| compound | symmetry | case | lab value | functional | remark | result |
|---|---|---|---|---|---|---|
| Cd1 Mg2 O4 Zn1 | Amm2, #38 | - | - | PBEsol | doubtful | one-third of the trace of the high-frequency dielectric tensor 4.210; average lattice thermal conductivity at 300 K 17.16 W/(m K); mean κ_lat of the monoisotopic crystal at T = 300 K 18.02 W/(m K); mean long-wavelength refractive index 2.052 |
| Ag1 K2 Sb1 | Cmcm, #63 | - | - | r²SCAN+D4 | - | one-third of the trace of the high-frequency dielectric tensor 6.490; mean long-wavelength refractive index 2.548 |
| P1 Pd1 Y1 | F-43m, #216 | - | - | PBEsol | doubtful | one-third of the trace of the high-frequency dielectric tensor 16.23; mean long-wavelength refractive index 4.029 |
| Br2 Ca3 Cl1 Sb1 | P4/mmm, #123 | - | - | r2SCAN | - | one-third of the trace of the high-frequency dielectric tensor 4.407; mean long-wavelength refractive index 2.099; refractive index difference ne − no 0.041 |
| Ga2 S1 Se3 Zn1 | P1, #1 | - | - | PBEsol | - | one-third of the trace of the high-frequency dielectric tensor 7.574; mean long-wavelength refractive index 2.752 |
| ZrPd2O6 | P-31m | - | - | PBEsol | doubtful | one-third of the trace of the high-frequency dielectric tensor 10.11; mean long-wavelength refractive index 3.180 |
| C2 Si1 Zr1 | P3m1, #156 | - | - | SOGGA11 | doubtful | one-third of the trace of the high-frequency dielectric tensor 13.99; mean long-wavelength refractive index 3.741 |
| Ga4 Mg1 O7 | C2/c, #15 | at p = 3 GPa | - | r²SCAN+D3(BJ)-ATM | - | one-third of the trace of the high-frequency dielectric tensor 3.211; mean long-wavelength refractive index 1.792 |
| Li2AgAuTiS4 | I222 | - | - | PBEsol | - | one-third of the trace of the high-frequency dielectric tensor 6.422; mean long-wavelength refractive index 2.534 |
| Be1 Br4 Li2 | I-42m, #121 | - | - | LDA | - | one-third of the trace of the high-frequency dielectric tensor 2.946; mean long-wavelength refractive index 1.716; refractive index difference ne − no 0.012 |
| Ag6As2O6SeS | R3 | - | - | r2SCAN | doubtful | one-third of the trace of the high-frequency dielectric tensor 6.461; mean long-wavelength refractive index 2.542 |
| Al3 As4 In1 | Pmm2, #25 | - | - | PBEsol | doubtful | one-third of the trace of the high-frequency dielectric tensor 10.53; mean long-wavelength refractive index 3.245 |
| Br4 Cs1 In2 Na1 | P2/m, #10 | - | - | BLYP | - | one-third of the trace of the high-frequency dielectric tensor 3.694; mean long-wavelength refractive index 1.922 |
| AlN | F-43m | - | electronic permittivity = 4.2 (zinc blende); AlN (wurtzite, P63mc): refractive index = 2.25 (at 400 nm) | r2SCAN | - | one-third of the trace of the high-frequency dielectric tensor 4.256; mean long-wavelength refractive index 2.063; refractive index difference ne − no 0.000 |
| Cu1 La2 O6 Y1 | P2/m, #10 | - | - | PBEsol | doubtful | one-third of the trace of the high-frequency dielectric tensor 6.166; mean long-wavelength refractive index 2.483 |
| S2 Se1 Y2 | C2/m, #12 | - | - | r²SCAN+D3(BJ) | - | one-third of the trace of the high-frequency dielectric tensor 5.693; mean long-wavelength refractive index 2.386 |
| Cs1 I2 Li1 | P4/nmm, #129 | uniaxial strain ∥ [001]: +3% | - | GAM | - | one-third of the trace of the high-frequency dielectric tensor 2.984; mean long-wavelength refractive index 1.727; refractive index difference ne − no -0.040 |
| Cs4RbCuO2Te | P4/mmm | on the lattice of Cs4RbCuO2Se | - | PBEsol | doubtful | one-third of the trace of the high-frequency dielectric tensor 3.872; mean long-wavelength refractive index 1.968 |
| Al1 Ga1 In2 S4 | Cm, #8 | -0.5% equibiaxial strain in (010) | - | PBEsol | doubtful | one-third of the trace of the high-frequency dielectric tensor 9.771; mean long-wavelength refractive index 3.126 |
| CaSnN2 | I-42d | - | - | PBEsol | doubtful | one-third of the trace of the high-frequency dielectric tensor 6.424; mean long-wavelength refractive index 2.535 |
| O3 Sr1 Ti1 | R-3c, #167 | - | O3 Sr1 Ti1 (Pm-3m): refractive index = 2.41 (visible light); O3 Sr1 Ti1 (perovskite, Pm-3m): electronic permittivity = 5.2; O3 Sr1 Ti1 (phase not stated): size of the birefringence = 0.001 (single crystal, 99% 18O-substituted, ferroelectric, approximate low-temperature maximum, zero field, rotating analyzer) | r2SCAN | - | one-third of the trace of the high-frequency dielectric tensor 5.646; mean long-wavelength refractive index 2.376; refractive index difference ne − no -0.004 |
| Cl1 I1 Li2 | I-42d, #122 | - | - | r²SCAN+D3(BJ) | - | one-third of the trace of the high-frequency dielectric tensor 2.810; mean long-wavelength refractive index 1.676; refractive index difference ne − no 0.007 |
| CdMgAsO4F | C2/c | - | - | PBEsol | - | one-third of the trace of the high-frequency dielectric tensor 3.479; mean long-wavelength refractive index 1.865 |
| CuAg2C3N3Se3 | Cm | - | - | r²SCAN+D4 | - | one-third of the trace of the high-frequency dielectric tensor 3.811; mean long-wavelength refractive index 1.952 |
| Sb2InGaS6 | R3 | - | - | PBEsol | doubtful | one-third of the trace of the high-frequency dielectric tensor 12.59; mean long-wavelength refractive index 3.548 |
| Ag1 Al1 S2 Se2 Zn2 | Fmm2, #42 | - | - | r²SCAN+D3(BJ) | - | one-third of the trace of the high-frequency dielectric tensor 5.871; mean long-wavelength refractive index 2.423 |
| Ag1 At4 In1 | I-4, #82 | - | - | r²SCAN+D4 | - | one-third of the trace of the high-frequency dielectric tensor 4.970; mean long-wavelength refractive index 2.229 |
| H6 Na2 Pd1 | Fm-3m, #225 | - | - | LDA | - | one-third of the trace of the high-frequency dielectric tensor 3.651; mean long-wavelength refractive index 1.911; refractive index difference ne − no 0.000 |
| Cs3 Li1 Rb2 Sb2 | R-3m, #166 | - | - | PBEsol | doubtful | one-third of the trace of the high-frequency dielectric tensor 7.004; mean long-wavelength refractive index 2.647 |
| Cs1 F4 K2 Tl1 | Cm, #8 | - | - | PBEsol | - | one-third of the trace of the high-frequency dielectric tensor 2.635; mean long-wavelength refractive index 1.623 |
| As2 Bi1 Mg4 O12 Sb1 | Amm2, #38 | - | - | PBEsol | - | one-third of the trace of the high-frequency dielectric tensor 3.664; mean long-wavelength refractive index 1.914 |
| In2Al3PAs4 | I-4m2 | at 2 GPa | - | PBEsol | doubtful | one-third of the trace of the high-frequency dielectric tensor 10.64; mean long-wavelength refractive index 3.263 |